First-principles data

As2SSe2 (space group C2/m), at 0.5 GPa by r2SCAN+D3(BJ) → reflectance at 589 nm 46.63 %, refractive index at 589 nm 4.634, extinction coefficient at 589 nm 1.728, refractive index at 193 nm 1.274, extinction coefficient at 193 nm 2.058; vs lab value: As2SSe2 (amorphous) at ambient pressure: refractive index 2.7 (at 1550 nm)
orthorhombic AgCd₂GaO₄ (space group Ama2, no. 40) by SCAN → reflectance at 589 nm 12.13 %, refractive index at 589 nm 1.965, extinction coefficient at 589 nm 0.391, refractive index at 193 nm 1.865, extinction coefficient at 193 nm 0.658
cubic AgZn₂Zr (space group Fm3̄m, no. 225) by DFT-r2SCAN → reflectance at 589 nm 46.91 %, refractive index at 589 nm 2.807, extinction coefficient at 589 nm 2.580, refractive index at 193 nm 1.750, extinction coefficient at 193 nm 2.285
tetragonal C₂CoTi (space group P4/nmm, no. 129) by DFT-r2SCAN → reflectance at 589 nm 54.45 %, refractive index at 589 nm 4.211, extinction coefficient at 589 nm 3.134, refractive index at 193 nm 1.821, extinction coefficient at 193 nm 2.157
orthorhombic Cr₂Nb₆Sn (space group Imm2, no. 44), biaxially strained by +3% in the (001) plane by DFT-PBEsol → reflectance at 589 nm 61.36 %, refractive index at 589 nm 3.444, extinction coefficient at 589 nm 3.988, refractive index at 193 nm 1.017, extinction coefficient at 193 nm 2.559
GaAlBi2 (space group Aem2) by DFT-r2SCAN → reflectance at 589 nm 44.07 %, refractive index at 589 nm 3.555, extinction coefficient at 589 nm 2.163, refractive index at 193 nm 0.727, extinction coefficient at 193 nm 2.085
tetragonal GaIn₂STe₂ (space group P4mm, no. 99), under 1 GPa pressure by rev-vdW-DF2 → reflectance at 589 nm 39.76 %, refractive index at 589 nm 3.396, extinction coefficient at 589 nm 1.796, refractive index at 193 nm 0.898, extinction coefficient at 193 nm 2.005
hexagonal BiCu₆Ga₂Sb (space group P6̄m2, no. 187) by DFT-PBEsol → reflectance at 589 nm 75.08 %, refractive index at 589 nm 1.878, extinction coefficient at 589 nm 4.676, refractive index at 193 nm 0.825, extinction coefficient at 193 nm 2.103
CsCl-type InPd, biaxially strained by +2.4% in the (110) plane by DFT-r2SCAN → reflectance at 589 nm 48.30 %, refractive index at 589 nm 1.825, extinction coefficient at 589 nm 2.478, extinction coefficient at 193 nm 2.176
tetragonal AgCu₅P (space group P4/mmm, no. 123) by DFT-PBEsol → reflectance at 589 nm 64.19 %, refractive index at 589 nm 1.920, extinction coefficient at 589 nm 3.594, refractive index at 193 nm 1.238, extinction coefficient at 193 nm 1.650
PbTe (space group Pm-3m) by OFR2 → reflectance at 589 nm 61.44 %, refractive index at 589 nm 5.008, extinction coefficient at 589 nm 3.981, refractive index at 193 nm 0.837, extinction coefficient at 193 nm 2.039; vs lab value: PbTe (Fm-3m): refractive index 5.48 (at 18520 nm)
rhombohedral Bi₂HfO₆Pb (space group R3, no. 146) by HSE06+BSE → reflectance at 589 nm 20.73 %, refractive index at 589 nm 2.672